Crystal	System	Theory	Remark	Result
amorphous 2:1:1 indium-gallium-zinc oxide	O atom (bonded to 2 In and 1 Ga; 3.46 Å from the defect) at an O vacancy (charge 0; the missing O was bonded to 2 In and 1 Ga; nearest metals Ga at 1.6 Å, In at 1.7 Å, In at 2.2 Å, Zn at 3.8 Å and In at 3.9 Å)	r2SCAN	not checked against measurements; a learned potential made the glass; with the core hole its sign may differ	ΔE_B(O 1s, initial state) with respect to the pristine-film O average 0.04 eV; O 1s BE shift (initial state only, same atom, defective minus pristine) -0.05 eV
amorphous InGaZnO4 cooled from the melt at 270 K/ps	O atom (bonded to 2 In, 1 Ga and 1 Zn; 3.48 Å from the defect) at interstitial H (charge -1; as H on metal; nearest metals Zn at 1.6 Å, In at 1.8 Å, Ga at 2.5 Å, Zn at 3.0 Å and In at 3.2 Å)	r2SCAN	not checked against measurements; a learned potential made the glass; usually not the lowest form at this charge; without the cell's charged background, about 0.2 eV higher per unit of positive charge; with the core hole its sign may differ	ΔE_B(O 1s, initial state) with respect to the pristine-film O average -0.25 eV; O 1s BE shift (initial state only, same atom, defective minus pristine) -0.06 eV
indium gallium oxide (amorphous, 2 In per 1 Ga)	O atom (bonded to 4 In; 2.76 Å from the defect) at an O vacancy holding one H (charge +1; as H on metal; the missing O was bonded to 2 In and 1 Ga; nearest metals In at 1.9 Å, In at 2.1 Å, Ga at 2.6 Å, Ga at 3.1 Å and Ga at 3.3 Å)	r2SCAN	not checked against measurements; a learned potential made the glass; without the cell's charged background, about 0.2 eV higher per unit of positive charge; with the core hole its sign may differ	ΔE_B(O 1s, initial state) with respect to the pristine-film O average -0.14 eV; O 1s BE shift (initial state only, same atom, defective minus pristine) -0.02 eV
HfO2 on gallium-terminated (001) GaAs	model's only O atom bonded to three Hf and one Ga in the amorphous HfO2 in a stack	PBEsol on HSE06 geometries	atoms' shifts narrowly missed their lab check; one small model of the interface	initial-state ΔE_B(O 1s) relative to the mean E_B inside amorphous HfO2 0.33 eV
indium gallium oxide (amorphous, 1 In per 1 Ga)	O atom (neighbours Ga at 1.82 Å (which has 4 O), In at 2.10 Å (3 O), In at 2.13 Å (5 O); 2.24 Å from the defect) at an O vacancy holding one H (charge -1; as H on metal; the missing O was bonded to 2 In and 1 Ga; nearest metals Ga at 1.7 Å, In at 2.3 Å, In at 2.4 Å, Ga at 3.1 Å and In at 3.2 Å)	r2SCAN	not checked against measurements; a learned potential made the glass; metals trap two of the electrons, and in HSE06 such forms are almost never as stable as charge +1; without the cell's charged background, about 0.2 eV higher per unit of positive charge; with the core hole its sign may differ	ΔE_B(O 1s, initial state) with respect to the pristine-film O average -0.54 eV; O 1s BE shift (initial state only, same atom, defective minus pristine) -0.36 eV
indium gallium oxide (amorphous, 3 In per 1 Ga)	O atom (bonded to 4 In; 3.49 Å from the defect) at interstitial H (charge +1; as a hydroxyl; nearest metals Ga at 2.4 Å, In at 2.5 Å, Ga at 2.5 Å, In at 2.5 Å and In at 2.6 Å)	r2SCAN	not checked against measurements; a learned potential made the glass; the structure isn't a minimum in HSE06; without the cell's charged background, about 0.2 eV higher per unit of positive charge; with the core hole its sign may differ	ΔE_B(O 1s, initial state) with respect to the pristine-film O average 0.05 eV; O 1s BE shift (initial state only, same atom, defective minus pristine) 0.07 eV
amorphous 5:1:3 indium-gallium-zinc oxide	O atom (bonded to 2 In and 2 Zn; 3.45 Å from the defect) at an O vacancy holding one H (charge -1; as H on metal; the missing O was bonded to 1 Ga and 2 Zn; nearest metals In at 1.6 Å, In at 1.8 Å, Zn at 1.9 Å, Zn at 3.5 Å and In at 3.6 Å)	r2SCAN	not checked against measurements; a learned potential made the glass; it may ionize in a larger cell; metals trap two of the electrons, and in HSE06 such forms are almost never as stable as charge +1; without the cell's charged background, about 0.2 eV higher per unit of positive charge; with the core hole its sign may differ	ΔE_B(O 1s, initial state) with respect to the pristine-film O average -0.38 eV; O 1s BE shift (initial state only, same atom, defective minus pristine) -0.73 eV
amorphous 1:1:2 indium-gallium-zinc oxide	O atom (bonded to 2 In and 1 Zn; 3.61 Å from the defect) at interstitial H (charge -1; as a hydroxyl; nearest metals Zn at 2.3 Å, Zn at 2.4 Å, In at 2.5 Å, Ga at 2.6 Å and Ga at 2.8 Å)	r2SCAN	not checked against measurements; a learned potential made the glass; it may ionize in a larger cell; metals trap two of the electrons, and in HSE06 such forms are almost never as stable as charge +1; without the cell's charged background, about 0.2 eV higher per unit of positive charge; with the core hole its sign may differ	ΔE_B(O 1s, initial state) with respect to the pristine-film O average -0.21 eV; O 1s BE shift (initial state only, same atom, defective minus pristine) -0.27 eV
amorphous Ga-Zn oxide (Ga:Zn = 2:1)	O atom (bonded to 1 Ga and 2 Zn; 3.02 Å from the defect) at interstitial H (charge +1; as a hydroxyl; nearest metals Zn at 2.3 Å, Ga at 2.4 Å, Zn at 2.6 Å, Zn at 2.8 Å and Ga at 3.1 Å)	r2SCAN	not checked against measurements; a learned potential made the glass; without the cell's charged background, about 0.2 eV higher per unit of positive charge; with the core hole its sign may differ	ΔE_B(O 1s, initial state) with respect to the pristine-film O average -0.09 eV; O 1s BE shift (initial state only, same atom, defective minus pristine) 0.09 eV
amorphous 1:3:2 indium-gallium-zinc oxide	O atom (bonded to 2 In and 1 Ga; 2.90 Å from the defect) at interstitial H (charge -1; as a hydroxyl; nearest metals Ga at 2.4 Å, In at 2.7 Å, In at 2.8 Å, Ga at 3.1 Å and Zn at 3.4 Å)	r2SCAN	not checked against measurements; a learned potential made the glass; metals trap two of the electrons, and in HSE06 such forms are almost never as stable as charge +1; without the cell's charged background, about 0.2 eV higher per unit of positive charge; with the core hole its sign may differ	ΔE_B(O 1s, initial state) with respect to the pristine-film O average -0.32 eV; O 1s BE shift (initial state only, same atom, defective minus pristine) 0.04 eV
amorphous 1:1:4 indium-gallium-zinc oxide	O atom (bonded to 3 Zn; 2.20 Å from the defect) at an O vacancy holding two H (charge +2; as one H on metal and a hydroxyl; the missing O was bonded to 4 Zn; nearest metals Zn at 2.0 Å, Zn at 2.3 Å, Zn at 2.3 Å, Zn at 2.3 Å and Zn at 3.5 Å)	r2SCAN	not checked against measurements; a learned potential made the glass; without the cell's charged background, about 0.2 eV higher per unit of positive charge; with the core hole its sign may differ	ΔE_B(O 1s, initial state) with respect to the pristine-film O average -0.65 eV; O 1s BE shift (initial state only, same atom, defective minus pristine) -0.18 eV
indium zinc oxide (amorphous, 1 In per 3 Zn)	O atom (bonded to 1 In and 3 Zn; 3.07 Å from the defect) at interstitial H (charge -1; as H on metal; nearest metals Zn at 1.6 Å, Zn at 1.8 Å, Zn at 1.8 Å, Zn at 2.5 Å and Zn at 3.3 Å)	r2SCAN	not checked against measurements; a learned potential made the glass; usually not the lowest form at this charge; without the cell's charged background, about 0.2 eV higher per unit of positive charge; with the core hole its sign may differ	ΔE_B(O 1s, initial state) with respect to the pristine-film O average -0.10 eV; O 1s BE shift (initial state only, same atom, defective minus pristine) -0.03 eV